DFT results

An O vacancy (charge +1; the missing O was bonded to 1 In, 1 Ga and 2 Zn; nearest metals Ga at 1.8 Å, Zn at 2.1 Å, In at 2.3 Å, Zn at 2.7 Å and Ga at 3.5 Å) in amorphous InGaZnO4 quenched at 270 K/ps was studied in HSE06 hybrid DFT (remark: not checked against measurements; a learned potential made the glass; it may ionize in a larger cell), where its energy with respect to the mean of the two adjacent charge states (positive means this state is never stable) equals 0.78 eV.